Sn2PbSi [Pmm2], +1.5% biaxial strain in the (001) plane / DFT (PBE) / energy relative to the unstrained cell 2.690 meV/atom / mean in-plane stress, positive in tension 0.832 GPa
Al4P2AsSb [Cm], -3% uniaxial strain along [010] / GFN1-xTB (tight binding) / energy relative to the unstrained cell 6.010 meV/atom / uniaxial stress, positive in tension -2.978 GPa
HfSSe [P3m1], +1.5% shear strain between [1-100] and [11-20] / PET-MAD-S 1.6+D3(BJ) (machine-learned potential) / energy relative to the unstrained cell 0.871 meV/atom / shear stress 0.779 GPa
cubic perovskite BTO, -3.6% uniaxial strain along [110] / PET-OMat-S (machine-learned potential) / energy relative to the unstrained cell 15.07 meV/atom / uniaxial stress, positive in tension -10.45 GPa
InF3 [Pm-3m], -3.6% biaxial strain in the (001) plane, other dimensions held / DFT (PBEsol) / energy relative to the unstrained cell 44.05 meV/atom / mean in-plane stress, positive in tension -11.74 GPa
ZnK6S4 [P63mc], -0.75% uniaxial strain along [11-20] / DFT (PBE) / energy relative to the unstrained cell 0.168 meV/atom / uniaxial stress, positive in tension -0.245 GPa
CoIrSi2 [P21], -2.4% uniaxial strain along [001] / DFT (PBE) / energy relative to the unstrained cell 3.871 meV/atom / uniaxial stress, positive in tension -4.357 GPa
Mn2NiO3 [P-3m1], -1.6% uniaxial strain along [0001] / CHGNet 0.3.0 (machine-learned potential) / energy relative to the unstrained cell 0.862 meV/atom / uniaxial stress, positive in tension -1.583 GPa
wurtzite Si0.5Ge0.5, +1.5% biaxial strain in the (0001) plane / Tersoff (force field) / energy relative to the unstrained cell 5.853 meV/atom / mean in-plane stress, positive in tension 2.873 GPa
W3Ge2Si4 [Fmm2], -0.8% biaxial strain in the (010) plane / PET-MAD-S 1.6 (machine-learned potential) / energy relative to the unstrained cell 3.023 meV/atom / mean in-plane stress, positive in tension -4.324 GPa
Si3Ge2Sn [P3m1], +0.5% biaxial strain in the (0001) plane / WC / energy relative to the unstrained cell 0.591 meV/atom / mean in-plane stress, positive in tension 0.817 GPa
stishovite (silica) [P42/mnm], +1.2% shear strain between [001] and [100] / BKS (force field) / energy relative to the unstrained cell 0.943 meV/atom / shear stress 3.304 GPa